According to HSE06-D3(BJ), the band of the O-H stretch of weakly hydrogen-bonded OH bonded to Si (the higher in wavenumber of 2 such; 3 modes per cell) at the reacting site before the step O-H* + HfI4 → O-HfI3* + HI on α-cristobalite SiO₂(101) surface with 4.9 single silanol groups per nm² (1.6 nm² cell) has an average bond length for the stretching mode of 0.960 Å.